First-principles data

Q: What does PBE+U give for MnBi2F12 (I-42d)?
A: The magnetization M is 0.33 μB per atom.

Task: estimate the rSCAN result for cubic CaRuO3 (Pm-3m).
Answer: magnetization M 0.41 μB per atom

Q: What does PBE+U give for LiMnRuO4 (Imma, #74)?
A: The magnetization M is 0.29 μB per atom.

Task: estimate the GGA-PBEsol result for Fe3Co3Mg2C2 (P4mm, #99).
Answer: magnetization M 0.51 μB per atom